First-principles data

Compound; Case; Method; Remark; Bader charge on C in the ground state [e]
hydroxylated monoclinic HfO2(-111), with 2.3 terminal OH and 2.3 bridging OH per nm²; "C atom (in C5H12CuSi; bonded to H, C, Si and Cu) of the adsorbed product of the step O-H* + Cu(hfac)(vtms) → O-Cu(vtms)* + Hhfac (vtms = vinyltrimethylsilane), coverage 0.76 per nm²"; r²SCAN on r²SCAN+rVV10 geometries; the product may have lower forms; -0.74